First-principles data

trigonal ZrWNbC3 (zirconium tungsten niobium carbide) [P3m1, no. 156] by DFT-PBEsol -> ΔEf -0.5 eV per atom
tetragonal Sr2SnRuO6 (strontium tin ruthenium oxide) [P4/mmm, no. 123] by DFT (LDA) (remark: doubtful) -> ΔEf -2.3 eV per atom
trigonal WTiS2Se2 [P3m1, no. 156] by PBE+D3(BJ) -> ΔEf -0.9 eV per atom
cubic Ni2CuSn intermetallic [F-43m, no. 216] by DFT (LDA) -> ΔEf 0.0 eV per atom